DFT-HSE06 gives AgCu2PSe4 (space group I-42m) (remark: doubtful: it includes the strain energy of another functional's geometry) an E_f of -0.25 eV per atom.
WC gives Zr2Sn (space group P63/mmc) an E_f of -0.54 eV per atom.
DFT-r2SCAN predicts that LiInAs (space group P-3m1) has an E_f of -0.58 eV per atom.
MACE-MPA-0 (machine-learned potential) gives TaIr4Al5 (space group P4/mmm) an E_f of -0.81 eV per atom.
SOGGA predicts that Ca2IrH5 (space group I4mm) has an E_f of -0.65 eV per atom.
DFT-HSE06 predicts that NiPtSb2 (space group P-3m1) has an E_f of -0.45 eV per atom.
PET-MAD-S 1.6 (machine-learned potential) predicts that Hg3Cu (space group I4/mmm) has an E_f of 0.27 eV per atom.
RPA@r2SCAN gives Ta2WTi (space group Fm-3m) an E_f of 0.00 eV per atom.
rSCAN predicts that Ga2Al2N3P (space group Cm) (remark: doubtful: it includes the strain energy of another functional's geometry) has an E_f of -0.77 eV per atom.
DFT-PBEsol predicts that Sr6SSe3Te2 (space group C2/m) has an E_f of -1.96 eV per atom.
DFT (LDA) gives Zr2VS2Se4 (space group P3m1) an E_f of -1.18 eV per atom.
PBEsol+SOC gives CdAt2 (space group I-42d) (remark: doubtful: it includes the strain energy of another functional's geometry) an E_f of -0.29 eV per atom.